DFT results

When an In atom (bonded to 4 O; to 5 O without the defect; 2.57 Å from the defect) at an O vacancy (charge +2; the missing O was bonded to 1 In, 1 Ga and 2 Zn; nearest metals Zn at 2.2 Å, Zn at 2.4 Å, Ga at 2.5 Å, In at 2.6 Å and Ga at 3.5 Å) in amorphous-phase InGaZnO4 is calculated with DFT-r2SCAN (remark: such values missed their lab check, which had only other elements; a learned potential made the glass), the quadrupole coupling C_Q of ¹¹⁵In is -357 MHz and the field-gradient asymmetry η is 0.74. We ran rev-vdW-DF2 on the band of the O-H stretch of hydrogen-bonded OH bonded to Si (the lower in wavenumber of 2 such; one mode per cell) at the reacting site after the step O-MoCl4* + H2O → O-MoCl3(OH)* + HCl (earlier: MoCl5 binds at O-H and loses Cl as HCl) on α-cristobalite SiO2(101) with 4.9 single silanols per nm² (1.6 nm² cell) (remark: not checked against measurements; the product may have lower forms) and found that its infrared intensity (per cell, field normal to the surface) is 84 km/mol. When an ordered monolayer of the carboxylic acid C12H24O3 (R-COOH → RCOO* + ½ H2, R = 11-hydroxyundecyl) on clean (100) facet of TiN (4.48 × 10¹⁴ molecules/cm², 2 per cell) is calculated with rev-vdW-DF2 (remark: this kind of calculation missed its lab check; such changes were mostly too negative), the change in work function on coating is 0.10 eV. We ran r²SCAN+rVV10 on one S atom on free-standing monolayer h-BN with a four-atom hole (one N and its three neighbours) whose 6 rim atoms each carry one H (where it lands) and found that its distance from the sheet's mid-plane is 1.95 Å, its Bader charge of S is -0.26 e, its magnetic moment in the PAW sphere of S is 0.00 μB, its shortest distance from the guest S to the sheet's N is 1.86 Å, its largest displacement of an atom of the sheet is 0.58 Å and its net spin moment is 0.00 μB. We ran LAK on r²SCAN geometries on a Ga atom (bonded to 4 O at 1.81 to 1.89 Å) in amorphous In-Ga mixed oxide with a molar In-to-Ga ratio of 1:2 (defect-free, melt-quenched sample 6) (remark: such values missed their lab check; a learned potential made the glass) and found that its quadrupole coupling C_Q of ⁷¹Ga is 20.3 MHz. When an O atom (neighbours Ga at 1.91 Å (which has 4 O), Zn at 1.99 Å (4 O), Zn at 2.06 Å (4 O), In at 2.27 Å (5 O); 2.94 Å from the defect) at an O vacancy with one H 2.0 Å away (charge 0; as H on metal; the missing O was bonded to 2 In and 2 Zn; the metals nearest to the vacant site are In at 2.1 Å, In at 2.2 Å, Zn at 2.2 Å, Zn at 2.4 Å and Zn at 3.4 Å) in amorphous InGaZnO_x (In/Ga/Zn molar ratio 2/1/1) is calculated with LAK on r²SCAN geometries (remark: a learned potential made the glass; it may ionize in a larger cell; this form is never the stable one in HSE06), the net s spin on the atom (in its PAW sphere) is 0.008 electrons and the net p spin on the atom (in its PAW sphere) is 0.046 electrons. We ran PBEsol on rescaled r²SCAN geometries (VASP) on copper interstitial at a coherent twin boundary (CTB) lying on (111) in GaP (space group F-43m) (rotation twin, q = +1) (remark: not checked against measurements; uncertain by about 0.005 eV from the potential step across the fault) and found that its segregation energy (on the lowest site in the fault, negative if bound, from the side of the polar fault on which the guest's energy is lower) is -0.019 eV. We ran DFT-HSE06 on a vanadium-for-Hf substitution in zircon-type HfSiO4 (charge -2, spin 3/2, about C2v symmetry, nucleus: V with 6 O at 2.12 to 2.22 Å, part of the defect and with the most spin) and found that its net spin on the atom (in its Voronoi cell) is 2.732 electrons, its net s spin on the atom (in its PAW sphere) is 0.012 electrons, its net p spin on the atom (in its PAW sphere) is 0.013 electrons and its net d spin on the atom (in its PAW sphere) is 2.662 electrons. When a shorted capacitor of polar (Pca21) Hf0.5Zr0.5O2 (001) on Ti-ended TiN(111) and under Pd(111) (8 cation planes thick, ordered alloy, rock-salt TiN and fcc Pd strained to fit the film, abrupt single-domain model, polarization counted from cubic fluorite, polarized toward the top interface) is calculated with TASK on r²SCAN+rVV10 geometries (remark: the same calculation in HSE06 missed its lab check; the top electrode is strained by up to 5.4%), the electron barrier (interface that the polarization points away from) is 1.52 eV, the electron barrier (interface that the polarization points toward) is 3.89 eV, the hole barrier (interface that the polarization points away from) is 3.90 eV and the hole barrier (interface that the polarization points toward) is 1.53 eV. When a Zn atom (neighbours O at 1.95, 1.97 and 2.02 Å; nearest metal Zn at 2.59 Å; 1.95 Å from the defect) with the most spin in its sphere at an O vacancy holding one H (charge 0; as H on metal; the missing O was bonded to 1 Ga and 3 Zn; nearest metals Zn at 1.7 Å, Zn at 2.0 Å, Zn at 2.1 Å, Ga at 2.2 Å and Zn at 3.3 Å) in amorphous Ga-Zn mixed oxide with a molar Ga-to-Zn ratio of 1:2 is calculated with LAK on r²SCAN geometries (remark: not checked against measurements; a learned potential made the glass; the isotropic part lacks core polarization; this form is never the stable one in HSE06), the isotropic ⁶⁷Zn hyperfine coupling is 315 MHz, the principal ⁶⁷Zn hyperfine value (smallest in size) is 303 MHz, the principal ⁶⁷Zn hyperfine value (middle in size) is 306 MHz and the principal ⁶⁷Zn hyperfine value (largest in size) is 336 MHz. When the reaction iPr-dad* → CH3CH(CH3)NCHCHNC(CH3)CH3* + H* on Ni(111) (iPr-dad: 1,4-diisopropyl-1,4-diazabutadiene) is calculated with harmonic transition-state theory on RPBE//rev-vdW-DF2, the log10 of the forward rate constant in s⁻¹ (200 °C) is 4.0, the log10 of the forward rate constant in s⁻¹ (300 °C) is 5.6, the log10 of the forward rate constant in s⁻¹ (400 °C) is 6.7, the log10 of the backward rate constant in s⁻¹ (300 °C, per site at unit coverages) is 2.1 and the log10 of the reaction probability per collision from the gas (300 °C) is -13.8. We ran TASK on N_O with added H near the a-Al2O3/a-InGaZn4O7 interface (a-InGaZn4O7 side of interface 1, d = 2.2 Å) (remark: one site in one model; the glass itself may hold the carrier; the passivant doesn't stay bonded at the defect; includes a wider rearrangement of the stack; its depth differs with its charge; the same calculation in HSE06 missed its lab check) and found that its transition level above valence band of amorphous InGaZn4O7 (+5/+1) is 0.11 eV and its transition level above valence band of amorphous InGaZn4O7 (+5/0) is 0.16 eV.